Relaxed structures from a DFT study of ZrCp(NMe2)3 adsorbed on fluorinated anatase TiO2(101), with 5.2 terminal F and 5.2 bridging F per nm²

They can include metastable forms and reference structures, such as a clean host or a free molecule. Learned potentials proposed many of the starting structures, and made any amorphous part.

A slab (C11F24H23N3O84Ti48Zr, net moment 2 μB), relaxed in r2SCAN+rVV10 with the first 42 atoms held:
194
Lattice="11.3252 0 0 0 10.2475 0 0 0 39" pbc="T T F"
F 3.767 3.546 5.002
F 7.538 3.544 5.002
F 11.314 3.545 5
F 1.879 8.669 5.002
F 5.65 8.667 5.001
F 9.429 8.669 5.001
F 3.764 1.224 6.089
F 7.542 1.224 6.09
F 11.317 1.224 6.089
F 1.877 6.347 6.089
F 5.652 6.347 6.089
F 9.429 6.348 6.089
Ti 3.766 3.128 6.697
Ti 7.542 3.128 6.697
Ti 11.317 3.127 6.695
Ti 1.878 8.25 6.697
Ti 5.652 8.25 6.696
Ti 9.428 8.251 6.696
O 1.878 3.411 6.979
O 5.653 3.412 6.982
O 9.428 3.411 6.98
O 3.765 8.535 6.982
O 7.541 8.535 6.98
O 11.316 8.536 6.98
O 3.765 4.921 7.495
O 7.541 4.921 7.494
O 11.316 4.92 7.494
O 1.878 10.044 7.495
O 5.653 10.044 7.493
O 9.428 10.045 7.494
Ti 3.766 0.142 7.724
Ti 7.541 0.141 7.724
Ti 11.317 0.142 7.724
Ti 1.879 5.265 7.725
Ti 5.654 5.265 7.725
Ti 9.43 5.266 7.725
O 3.767 1.957 8.402
O 7.542 1.957 8.403
O 11.316 1.958 8.403
O 1.879 7.081 8.402
O 5.655 7.081 8.403
O 9.43 7.081 8.403
O 1.877 4.924 9.572
O 5.653 4.924 9.573
O 9.429 4.924 9.573
O 3.767 10.047 9.572
O 7.54 10.046 9.573
O 11.315 10.048 9.572
Ti 3.764 1.678 10.265
Ti 7.542 1.677 10.265
Ti 11.315 1.677 10.265
Ti 1.877 6.802 10.266
Ti 5.654 6.805 10.266
Ti 9.429 6.801 10.266
O 1.878 2.025 10.462
O 5.653 2.024 10.463
O 9.428 2.025 10.463
O 3.766 7.149 10.463
O 7.541 7.149 10.464
O 11.316 7.148 10.464
O 3.766 3.505 11.043
O 7.541 3.505 11.043
O 11.316 3.505 11.046
O 1.878 8.63 11.041
O 5.654 8.629 11.046
O 9.428 8.629 11.044
Ti 1.877 3.858 11.211
Ti 5.654 3.857 11.203
Ti 9.428 3.858 11.214
Ti 3.765 8.982 11.211
Ti 7.543 8.983 11.214
Ti 11.316 8.982 11.214
O 3.763 0.591 11.91
O 7.543 0.59 11.912
O 11.315 0.591 11.912
O 1.879 5.715 11.912
O 5.655 5.713 11.913
O 9.426 5.715 11.913
O 1.88 3.556 13.11
O 5.653 3.551 13.107
O 9.425 3.555 13.111
O 3.763 8.68 13.109
O 7.543 8.68 13.115
O 11.316 8.677 13.107
Ti 3.764 0.291 13.771
Ti 7.542 0.288 13.775
Ti 11.314 0.287 13.774
Ti 1.876 5.415 13.773
Ti 5.654 5.42 13.771
Ti 9.428 5.411 13.774
O 1.878 0.643 13.975
O 9.426 0.643 13.975
O 5.653 0.65 13.96
O 3.766 5.77 13.974
O 7.54 5.768 13.981
O 11.315 5.769 13.971
O 3.767 2.119 14.572
O 7.538 2.119 14.57
O 11.315 2.117 14.572
O 1.879 7.244 14.569
O 5.654 7.241 14.568
O 9.426 7.244 14.57
Ti 1.876 2.468 14.727
Ti 5.653 2.47 14.704
Ti 9.427 2.465 14.735
Ti 3.765 7.592 14.729
Ti 7.542 7.594 14.739
Ti 11.314 7.589 14.735
O 5.651 4.343 15.436
O 1.874 4.355 15.442
O 9.434 4.352 15.445
O 3.786 9.481 15.44
O 11.309 9.472 15.437
O 7.521 9.483 15.452
O 1.883 2.199 16.633
O 5.659 2.18 16.645
O 9.414 2.193 16.636
O 3.768 7.327 16.632
O 7.543 7.327 16.643
O 11.311 7.317 16.633
Ti 1.87 4.03 17.255
Ti 9.434 4.023 17.258
Ti 5.654 4.076 17.256
Ti 3.762 9.163 17.254
Ti 7.542 9.155 17.267
Ti 11.31 9.151 17.254
O 3.759 4.377 17.52
O 7.546 4.375 17.522
O 11.315 4.379 17.52
O 1.879 9.506 17.485
O 9.42 9.504 17.506
O 5.653 9.519 17.553
O 11.314 0.756 18.036
O 5.654 5.888 18.024
O 3.769 0.762 18.067
O 7.532 0.758 18.114
O 1.877 5.885 18.056
O 9.428 5.881 18.07
Ti 5.648 1.1 18.229
Ti 1.866 1.042 18.285
Ti 9.431 1.042 18.317
Ti 3.752 6.175 18.293
Ti 7.556 6.166 18.314
Ti 11.315 6.175 18.322
F 1.861 2.938 18.939
F 9.456 2.939 18.935
F 5.644 2.995 18.915
F 3.736 8.083 18.923
F 7.549 8.071 18.946
F 11.322 8.077 18.932
F 1.874 0.582 20.002
F 9.485 0.593 20.028
F 0.002 5.759 20.037
F 3.797 5.787 20.022
F 7.497 5.754 20.034
F 5.596 0.819 20.112
H 5.744 8.374 20.399
H 7.16 2.825 20.663
H 3.33 3.358 20.688
H 8.806 2.529 21.227
H 5.003 3.306 21.258
H 3.237 8.782 21.258
C 5.44 8.508 21.424
C 7.773 2.678 21.552
C 3.963 3.177 21.564
H 1.645 2.053 21.89
C 4.118 8.723 21.88
N 3.717 1.857 22.095
H 7.747 3.616 22.131
N 7.306 1.556 22.342
H 3.72 3.956 22.299
Zr 5.476 0.641 22.365
H 7.378 8.388 22.502
C 6.306 8.52 22.537
C 2.388 1.724 22.624
H 2.175 0.692 22.896
H 9.23 0.929 22.931
C 4.166 8.879 23.277
C 8.266 1.218 23.373
H 2.269 2.362 23.515
H 6.075 3.281 23.67
C 5.522 8.768 23.691
H 3.315 9.048 23.919
H 7.912 0.388 23.99
H 8.448 2.071 24.046
N 5.133 1.522 24.338
C 5.469 2.921 24.499
H 4.562 3.542 24.564
H 5.888 8.836 24.705
H 4.166 0.019 25.447
C 4.321 1.094 25.448
H 3.334 1.583 25.434
H 6.025 3.076 25.434
H 4.793 1.377 26.399

A slab (C11F24H23N3O84Ti48Zr), relaxed in r2SCAN+rVV10 with the first 42 atoms held:
194
Lattice="11.3252 0 0 0 10.2475 0 0 0 39" pbc="T T F"
F 3.767 3.546 5.002
F 7.538 3.544 5.002
F 11.314 3.545 5
F 1.879 8.669 5.002
F 5.65 8.667 5.001
F 9.429 8.669 5.001
F 3.764 1.224 6.089
F 7.542 1.224 6.09
F 11.317 1.224 6.089
F 1.877 6.347 6.089
F 5.652 6.347 6.089
F 9.429 6.348 6.089
Ti 3.766 3.128 6.697
Ti 7.542 3.128 6.697
Ti 11.317 3.127 6.695
Ti 1.878 8.25 6.697
Ti 5.652 8.25 6.696
Ti 9.428 8.251 6.696
O 1.878 3.411 6.979
O 5.653 3.412 6.982
O 9.428 3.411 6.98
O 3.765 8.535 6.982
O 7.541 8.535 6.98
O 11.316 8.536 6.98
O 3.765 4.921 7.495
O 7.541 4.921 7.494
O 11.316 4.92 7.494
O 1.878 10.044 7.495
O 5.653 10.044 7.493
O 9.428 10.045 7.494
Ti 3.766 0.142 7.724
Ti 7.541 0.141 7.724
Ti 11.317 0.142 7.724
Ti 1.879 5.265 7.725
Ti 5.654 5.265 7.725
Ti 9.43 5.266 7.725
O 3.767 1.957 8.402
O 7.542 1.957 8.403
O 11.316 1.958 8.403
O 1.879 7.081 8.402
O 5.655 7.081 8.403
O 9.43 7.081 8.403
O 1.878 4.923 9.572
O 5.652 4.924 9.574
O 9.428 4.924 9.571
O 3.768 10.047 9.573
O 7.54 10.046 9.572
O 11.317 10.048 9.571
Ti 3.765 1.676 10.266
Ti 7.54 1.678 10.266
Ti 11.316 1.678 10.265
Ti 1.88 6.802 10.266
Ti 5.654 6.802 10.267
Ti 9.43 6.803 10.266
O 1.879 2.025 10.462
O 5.652 2.024 10.463
O 9.428 2.024 10.463
O 3.768 7.149 10.463
O 7.541 7.149 10.463
O 11.317 7.147 10.463
O 3.766 3.505 11.044
O 7.539 3.505 11.043
O 11.316 3.506 11.043
O 1.881 8.629 11.042
O 5.654 8.628 11.047
O 9.429 8.63 11.042
Ti 1.878 3.859 11.21
Ti 5.652 3.858 11.208
Ti 9.428 3.857 11.208
Ti 3.767 8.983 11.214
Ti 7.542 8.983 11.21
Ti 11.318 8.981 11.211
O 3.764 0.589 11.914
O 7.537 0.589 11.912
O 11.316 0.591 11.91
O 1.887 5.715 11.911
O 5.656 5.712 11.917
O 9.427 5.715 11.91
O 5.651 3.55 13.114
O 1.879 3.555 13.108
O 9.424 3.554 13.104
O 3.768 8.677 13.115
O 7.543 8.678 13.112
O 11.32 8.676 13.102
Ti 3.762 0.286 13.776
Ti 7.538 0.289 13.774
Ti 11.314 0.287 13.771
Ti 1.883 5.415 13.774
Ti 5.656 5.412 13.777
Ti 9.433 5.414 13.771
O 1.877 0.644 13.974
O 5.65 0.644 13.972
O 9.425 0.644 13.967
O 3.772 5.768 13.98
O 7.542 5.767 13.979
O 11.32 5.769 13.963
O 3.766 2.117 14.571
O 7.535 2.118 14.567
O 11.314 2.117 14.571
O 1.886 7.243 14.568
O 5.656 7.24 14.572
O 9.43 7.242 14.568
Ti 1.875 2.471 14.723
Ti 5.649 2.467 14.718
Ti 9.425 2.467 14.719
Ti 3.771 7.593 14.738
Ti 7.545 7.593 14.727
Ti 11.321 7.588 14.729
O 1.883 4.357 15.44
O 9.443 4.35 15.432
O 7.53 9.481 15.448
O 11.306 9.468 15.429
O 5.656 4.338 15.451
O 3.769 9.477 15.45
O 1.892 2.204 16.627
O 9.399 2.195 16.621
O 0.007 7.314 16.623
O 7.538 7.324 16.635
O 5.646 2.173 16.659
O 3.776 7.322 16.651
Ti 9.447 4.035 17.249
Ti 11.31 9.151 17.247
Ti 1.887 4.037 17.259
Ti 5.655 4.044 17.269
Ti 3.755 9.152 17.267
Ti 7.534 9.157 17.264
O 0.005 4.373 17.516
O 3.773 4.389 17.518
O 7.548 4.364 17.516
O 1.876 9.495 17.502
O 5.646 9.523 17.524
O 9.415 9.493 17.51
O 11.305 0.769 17.951
O 9.441 5.889 18.001
O 3.755 0.746 18.115
O 7.532 0.753 18.11
O 1.887 5.886 18.071
O 5.666 5.87 18.072
Ti 1.857 1.056 18.268
Ti 5.644 1.072 18.262
Ti 9.44 1.053 18.266
Ti 0 6.176 18.306
Ti 3.768 6.176 18.319
Ti 7.564 6.164 18.271
F 1.911 2.95 18.927
F 5.629 2.958 18.947
F 9.463 2.955 18.914
F 7.514 8.064 18.934
F 11.304 8.079 18.923
F 3.775 8.084 18.954
F 1.691 0.645 19.981
F 9.533 0.656 19.997
F 7.645 5.744 20.002
F 3.793 5.781 20.048
F 11.278 5.771 20.023
F 5.63 0.681 20.106
H 7.559 2.908 20.4
H 5.814 4.489 21.099
H 8.641 8.385 21.075
H 6.597 7.228 21.174
H 3.212 9.729 21.27
H 7.894 1.488 21.381
H 3.123 2.157 21.415
C 7.603 2.556 21.435
H 5.109 8.084 21.622
H 8.438 3.065 21.935
C 6.152 7.924 21.891
N 6.895 9.163 21.919
C 8.313 8.92 21.973
H 8.878 9.845 22.048
C 3.439 0.075 22.142
N 6.339 2.728 22.117
C 5.886 4.097 22.119
C 3.385 1.487 22.22
Zr 5.804 0.811 22.421
H 4.905 4.178 22.583
H 6.59 4.742 22.665
H 8.562 8.276 22.832
H 6.193 7.423 22.873
C 3.841 9.83 23.406
C 3.759 1.862 23.53
H 3.963 8.789 23.667
H 8.315 2.025 23.862
H 3.835 2.869 23.909
N 7.006 0.41 24.162
H 9.118 0.497 24.286
C 4.04 0.689 24.262
C 8.227 1.121 24.46
H 5.956 8.963 24.826
H 7.719 8.823 24.918
C 6.87 9.518 25.031
H 4.369 0.65 25.288
H 8.25 1.411 25.521
H 6.858 9.826 26.088

A slab (C11F24H23N3O84Ti48Zr, net moment 1.8 μB), relaxed in r2SCAN+rVV10 with the first 42 atoms held:
194
Lattice="11.3252 0 0 0 10.2475 0 0 0 39" pbc="T T F"
F 3.767 3.546 5.002
F 7.538 3.544 5.002
F 11.314 3.545 5
F 1.879 8.669 5.002
F 5.65 8.667 5.001
F 9.429 8.669 5.001
F 3.764 1.224 6.089
F 7.542 1.224 6.09
F 11.317 1.224 6.089
F 1.877 6.347 6.089
F 5.652 6.347 6.089
F 9.429 6.348 6.089
Ti 3.766 3.128 6.697
Ti 7.542 3.128 6.697
Ti 11.317 3.127 6.695
Ti 1.878 8.25 6.697
Ti 5.652 8.25 6.696
Ti 9.428 8.251 6.696
O 1.878 3.411 6.979
O 5.653 3.412 6.982
O 9.428 3.411 6.98
O 3.765 8.535 6.982
O 7.541 8.535 6.98
O 11.316 8.536 6.98
O 3.765 4.921 7.495
O 7.541 4.921 7.494
O 11.316 4.92 7.494
O 1.878 10.044 7.495
O 5.653 10.044 7.493
O 9.428 10.045 7.494
Ti 3.766 0.142 7.724
Ti 7.541 0.141 7.724
Ti 11.317 0.142 7.724
Ti 1.879 5.265 7.725
Ti 5.654 5.265 7.725
Ti 9.43 5.266 7.725
O 3.767 1.957 8.402
O 7.542 1.957 8.403
O 11.316 1.958 8.403
O 1.879 7.081 8.402
O 5.655 7.081 8.403
O 9.43 7.081 8.403
O 1.878 4.923 9.571
O 5.654 4.923 9.573
O 9.428 4.923 9.573
O 3.767 10.048 9.572
O 7.541 10.047 9.572
O 11.316 10.048 9.572
Ti 3.767 1.678 10.265
Ti 7.541 1.677 10.265
Ti 11.315 1.678 10.265
Ti 1.878 6.804 10.265
Ti 5.655 6.802 10.266
Ti 9.429 6.801 10.266
O 1.879 2.025 10.463
O 5.654 2.024 10.464
O 9.428 2.024 10.464
O 3.767 7.149 10.462
O 7.542 7.148 10.464
O 11.316 7.149 10.463
O 3.767 3.506 11.042
O 7.541 3.505 11.043
O 11.316 3.506 11.042
O 1.879 8.63 11.041
O 5.654 8.629 11.042
O 9.429 8.629 11.043
Ti 1.878 3.858 11.207
Ti 5.654 3.859 11.212
Ti 9.428 3.858 11.214
Ti 3.767 8.981 11.211
Ti 7.542 8.982 11.215
Ti 11.316 8.982 11.213
O 3.767 0.591 11.911
O 7.542 0.59 11.913
O 11.315 0.59 11.912
O 1.879 5.716 11.908
O 5.656 5.714 11.912
O 9.429 5.714 11.912
O 1.878 3.557 13.104
O 5.654 3.555 13.11
O 9.428 3.555 13.111
O 3.767 8.677 13.106
O 7.541 8.677 13.11
O 11.317 8.678 13.109
Ti 3.768 0.291 13.771
Ti 7.542 0.286 13.775
Ti 11.314 0.288 13.774
Ti 1.878 5.42 13.77
Ti 5.656 5.413 13.775
Ti 9.429 5.412 13.774
O 1.878 0.646 13.972
O 5.654 0.644 13.975
O 9.428 0.644 13.975
O 3.768 5.77 13.97
O 7.542 5.767 13.974
O 11.316 5.769 13.971
O 3.767 2.12 14.565
O 7.541 2.119 14.566
O 11.315 2.12 14.565
O 1.879 7.244 14.569
O 5.655 7.243 14.568
O 9.429 7.243 14.567
Ti 1.878 2.471 14.716
Ti 5.655 2.469 14.73
Ti 9.427 2.468 14.734
Ti 3.769 7.59 14.727
Ti 7.543 7.589 14.738
Ti 11.315 7.591 14.733
O 1.88 4.359 15.433
O 5.656 4.353 15.444
O 9.43 4.353 15.445
O 3.768 9.474 15.434
O 7.544 9.472 15.444
O 11.311 9.473 15.441
O 1.876 2.206 16.622
O 5.66 2.198 16.633
O 9.423 2.197 16.636
O 3.771 7.319 16.635
O 7.544 7.314 16.637
O 11.312 7.317 16.638
Ti 1.879 4.053 17.25
Ti 3.77 9.159 17.249
Ti 5.659 4.034 17.263
Ti 9.427 4.032 17.263
Ti 7.542 9.143 17.261
Ti 11.311 9.154 17.258
O 3.769 4.385 17.515
O 7.542 4.373 17.529
O 11.316 4.38 17.522
O 1.878 9.5 17.5
O 5.656 9.494 17.51
O 9.427 9.49 17.524
O 3.769 0.759 18.027
O 11.311 0.76 18.033
O 7.542 0.755 18.052
O 1.88 5.885 18.052
O 5.656 5.883 18.061
O 9.429 5.881 18.069
Ti 1.881 1.055 18.24
Ti 5.66 1.047 18.283
Ti 9.426 1.044 18.299
Ti 3.773 6.176 18.294
Ti 7.543 6.169 18.327
Ti 11.312 6.175 18.306
F 5.638 2.944 18.937
F 9.441 2.946 18.938
F 1.893 2.966 18.915
F 0.009 8.079 18.94
F 3.753 8.091 18.932
F 7.532 8.069 18.941
F 5.637 0.619 20.012
F 9.441 0.637 20.029
F 1.87 0.676 19.982
F 0.014 5.77 20.039
F 3.758 5.801 20.036
F 7.535 5.754 20.045
H 0.093 2.748 20.585
H 1.962 8.463 20.795
H 2.041 4.261 20.954
H 4.37 8.841 21.12
C 0.129 2.459 21.641
H 11.145 1.415 21.708
H 4.14 1.844 21.652
C 1.786 8.74 21.841
H 0.804 9.216 21.889
C 1.912 4.018 22.014
N 1.457 2.658 22.167
H 10.719 3.09 22.162
H 4.991 3.271 22.235
C 4.139 9.024 22.176
H 5.746 1.659 22.327
N 2.83 9.62 22.309
H 1.169 4.729 22.404
H 1.762 7.805 22.421
C 4.809 2.211 22.451
H 2.864 4.177 22.521
H 4.912 9.672 22.587
H 4.178 8.05 22.685
Zr 2.44 1.185 23.336
N 4.223 2.01 23.774
H 10.914 0.005 24.002
C 0.412 0.388 24.587
H 11.264 2.56 24.746
H 5.284 3.547 24.738
H 6.048 1.956 24.815
C 5.079 2.472 24.834
C 0.597 1.737 24.978
H 1.645 8.819 24.961
C 1.497 9.88 25.092
C 1.801 1.815 25.717
C 2.357 0.515 25.787
H 4.617 2.296 25.805
H 2.226 2.713 26.137
H 3.284 0.245 26.27
